Simulation summary

the reaction MoHCp2* → MoCp2* + H* on Mo/N-terminated β-Mo2N(001)
functional: harmonic transition-state theory on rev-vdW-DF2
remark: this method missed its lab check on barriers
log10 of the forward rate constant in s⁻¹ (200 °C): 10.1
log10 of the forward rate constant in s⁻¹ (300 °C): 10.6
log10 of the forward rate constant in s⁻¹ (400 °C): 10.9
log10 of the backward rate constant in s⁻¹ (300 °C, per site at unit coverages): 9.3

amorphous indium gallium zinc oxide with an atomic ratio of In:Ga:Zn = 1:2:1, O atom (bonded to 3 Ga; 2.64 Å from the defect) at interstitial H (charge +1; as a hydroxyl; nearest metals Ga at 2.5 Å, Ga at 2.5 Å, In at 2.6 Å, Ga at 2.9 Å and Ga at 3.3 Å)
functional: DFT-r2SCAN
remark: not checked against measurements; a learned potential made the glass; without the cell's charged background, about 0.2 eV higher per unit of positive charge; with the core hole its sign may differ
initial-state O 1s binding-energy shift (relative to its element's mean in the defect-free film): 0.30 eV
initial-state O 1s binding-energy shift (relative to the same atom without the defect): 0.10 eV

monoclinic HfO2 (P21/c), interstitial Ta, charge 0, spin 1/2, about C1 symmetry, nucleus: Hf with 7 O at 2.04 to 2.26 Å, 3.78 Å from the atom with the most spin
functional: r2SCAN on HSE06 geometries
net spin on the atom (in its Voronoi cell): 0.004 electrons

ligand exchange [Ca(H2O)9]²⁺ + H3SiO4⁻ ⇄ [Ca(H3SiO4)(H2O)6]⁺ + 3 H2O in aqueous medium, ligand, in any protonation state: silicate
functional: r2SCAN-D4/SMD//B3LYP-D4 with no outer waters
remark: the same calculation in ωB97M-V/SMD missed its lab check; the method's mean absolute error on like measurements is 8.8 log units
log10 of the binding constant at 25 °C: 9.4

Si, O-vacancy pair (O(i)–V(Si)), total spin moment of 0 μB in the 0 charge state and 1 μB in the -1 charge state
functional: r2SCAN + one-dimensional multiphonon theory with HSE06 coupling
remark: from an extrapolated curve; such values missed their lab check badly, and real capture can be far faster
direct multiphonon capture cross-section at 300 K (electron capture at charge 0): 4.9e-15 cm²

clean MgO(100) surface, surface O atom (bonded to 4 Mg, and to Al of the adsorbate; 0.3 Å above the adsorbate-free surface's top heavy atom) beside intact adsorbed AlMe2Cl, θ = 0.71 nm⁻²
functional: r2SCAN on r2SCAN+rVV10 geometries
Bader charge of O (ground state): -1.71 e
Bader charge of O (with the core hole, counting its charge): -0.99 e

monoclinic P21/c ZrO2 with 3.12% cation-site Sr doping and 1.56% of O sites vacant for charge compensation, on a (001) polar-phase template at +1% epitaxial strain, in its own energetically favored orientation, one Zr31SrO63 quasirandom configuration
functional: HSE06 on r2SCAN+rVV10 geometries
remark: not checked against measurements
calculated band gap (counting any defect levels): 5.22 eV

freestanding anatase (I41/amd) TiO2 (001) slab with 6 cation layers, 2×2 supercell, 3 HF adsorbed on each surface per 57 Å² cell
functional: r2SCAN+rVV10
remark: not checked against measurements
mean bond length in cation layer 1 (counted from the surface, mean of both faces): 1.907 Å
mean bond length in cation layer 2 (counted from the surface, mean of both faces): 1.944 Å
mean bond length in cation layer 3 (counted from the surface, mean of both faces): 1.945 Å

reaction MoF6(g) + 3 chd(g) → Mo(s) + 3 C6H6(g) + 6 HF(g), chd: 1,3-cyclohexadiene
functional: CCSD(T) with measured sublimation enthalpies
reaction enthalpy at 298 K: -1.73 eV

breakdown of CH2CCH already adsorbed on N/Ti-terminated TiN(100) into CH2C* and CH*
functional: harmonic transition-state theory on rev-vdW-DF2
remark: this method missed its lab check on barriers
log10 of the forward rate constant in s⁻¹ (200 °C): -8.4
log10 of the forward rate constant in s⁻¹ (300 °C): -5.0
log10 of the forward rate constant in s⁻¹ (400 °C): -2.5
log10 of the backward rate constant in s⁻¹ (300 °C, per site at unit coverages): 9.6

polar orthorhombic (Pca21) HfO2 with La on 6.25% of the cation sites, Gd on 6.25% of the cation sites and compensating vacancies on 3.12% of the O sites, stress-free, one quasi-random Hf28La2Gd2O62 cell, uniform polarization reversal with oxygen crossing the cation planes, through Pbcm
functional: HSE06 on r2SCAN+rVV10 geometries
remark: 4f levels left out
calculated band gap (at the transition state): 5.08 eV

the reaction cyclo[CCHCHCHCH]* → CHCHCHCHC* on Si-terminated ZrSi2(021) (axes c < a < b)
functional: harmonic transition-state theory on r2SCAN+rVV10//rev-vdW-DF2
remark: the same calculation in rev-vdW-DF2 missed its lab check on barriers
log10 of the forward rate constant in s⁻¹ (200 °C): 4.0
log10 of the forward rate constant in s⁻¹ (300 °C): 5.7
log10 of the forward rate constant in s⁻¹ (400 °C): 6.9
log10 of the backward rate constant in s⁻¹ (300 °C): 6.4

gas-phase reaction Al(CH3CH(CH2)CH3)2(EtCp) → Al(EtCp) + CH3CH(CH3)CH2CH2CH(CH3)CH3
functional: RPBE//PBE0-D3(BJ)
remark: not checked against measurements
reaction enthalpy at 298 K: -15.5 kJ/mol

gaseous CH2CH2CHO
functional: ωB97M-V//ωB97X-D3(BJ)
remark: not checked against measurements
adiabatic electron affinity: 0.62 eV

AlN, Ge-on-N substitution (Ge(N)), charge 0, spin 1/2, about C1 symmetry, nucleus: Al with 4 N at 1.87 to 1.90 Å, 4.83 Å from the atom with the most spin
functional: PBEsol on HSE06 geometries
net spin on the atom (in its Voronoi cell): 0.007 electrons

gas-phase protolysis Ni(CH2CHCH2)Cp + HCl → Ni(CH2CHCH2)Cl + CpH
functional: ωB97X-D3(BJ)
Ni-Cl distance (new bond in the first product): 2.08 Å
Ni-Cl Mayer bond order (new bond in the first product): 0.92
Hirshfeld charge on the Ni in the first product: 0.16 e
H-C distance (new bond in the second product): 1.11 Å
H-C Mayer bond order (new bond in the second product): 0.92

polar orthorhombic (Pca21) ZrO2 with Ge on 6.25% of the cation sites, (001) film at -1% biaxial strain, one quasi-random Zr30Ge2O64 cell, uniform polarization reversal with the polar and spacer layers swapping roles
functional: r2SCAN+rVV10
remark: this method missed its lab check; real films switch at far lower fields
intrinsic coercive field from the path's steepest slope (forward): 6.1 MV/cm
intrinsic coercive field from the path's steepest slope (backward): 6.1 MV/cm

gas-phase reaction YCp3(OH2) → YCp3 + H2O
functional: PBE0-D3(BJ)
Y-O distance to the leaving ligand in the reactant: 2.474 Å
total Wiberg-Mayer bond order to the leaving ligand: 0.28
relaxed force constant of the bond that breaks: 53 N/m
Bader charge on the leaving ligand in the reactant: 0.01 e
electronic dissociation energy to unrelaxed fragments: 67 kJ/mol

an isolated pair of neutral Mg and Zn atoms, lowest electronic state found, relative to the separate atoms
functional: scalar-relativistic LDA
remark: not checked against measurements
interaction energy (0.2 Å apart): 6873.3 eV
interaction energy (0.25 Å apart): 4376.9 eV
interaction energy (0.3 Å apart): 2861.2 eV
interaction energy (0.35 Å apart): 1934.2 eV
interaction energy (0.4 Å apart): 1350.0 eV
interaction energy (0.45 Å apart): 968.0 eV

C5Me5H adsorbed on bare Cu(111), molecular adsorbate, areal density 1.14 nm⁻²
functional: r2SCAN+rVV10
remark: this method missed its lab check
adsorption energy (negative if bound): -1.21 eV

amorphous Al2O3 with 7.2 OH/nm², reaction O-H* + Si2H6 → O-SiH3* + SiH4, 1.11 nm² surface unit cell, gas-phase pressure of 10 Pa
functional: transition-state theory on optB88-vdW//r2SCAN+rVV10
remark: r2SCAN+rVV10 missed its lab check on sticking probabilities; includes a surface proton's move; one patch of a glass that a learned potential made; other bonds change too; the slab has a lower form
Arrhenius activation energy of the reaction from the adsorbed state (250 °C): 0.99 eV
log10 of the rate constant of the reaction from the adsorbed state in s⁻¹ (250 °C): 2.1

hydroxylated α-cristobalite SiO2(101) (single silanols, 4.9 OH/nm²), band of the antisymmetric C-H stretch of CH3 bonded to C (12 modes per cell) at the reacting site after the step O-H* + Mo(NtBu)2(NMe2)2 → O-Mo(NtBu)2(NMe2)* + HNMe2, cell area 1.6 nm²
functional: r2SCAN+rVV10
remark: not checked against measurements; the product may have lower forms
infrared intensity (per cell, field normal to the surface): 46 km/mol

gaseous Ta(CH2Ph)Cl4
functional: PBE0-D3(BJ)
dipole moment: 2.98 D
HOMO energy: -7.18 eV
calculated HOMO-LUMO gap: 4.03 eV
zero-point energy: 326.2 kJ/mol
standard entropy at 298 K: 498 J/(mol K)
harmonic wavenumber of the strongest infrared band: 353 cm-1

Ruddlesden-Popper Sr3Ti2O7 with Sr-site Ca substitution (x = 1/2 per formula unit), stress-free, space group P1, the ideal Ruddlesden-Popper cell's axes a ≤ b
functional: DFT (LDA)
remark: not checked against measurements; includes local shifts around the defects
mean polar displacement of Ti along a: 0.005 Å
mean polar displacement of Ti along b: 0.025 Å
mean polar displacement of Ti along c: 0.003 Å